Calculated properties

1. YZr₂Al (Cmcm): r²SCAN average Bader charge of Y 1.50 e, average Bader charge of Zr 0.20 e, average Bader charge of Al -1.91 e
2. VGe (Cmcm): r²SCAN average Bader charge of V 0.80 e, average Bader charge of Ge -0.80 e
3. LiCoS4 (P21/c): r²SCAN average Bader charge of Li 0.88 e, average Bader charge of Co 0.78 e, average Bader charge of S -0.42 e
4. Mn₂WO₅ (C2/c): r²SCAN+U average Bader charge of Mn 1.57 e, average Bader charge of W 3.21 e, average Bader charge of O -1.27 e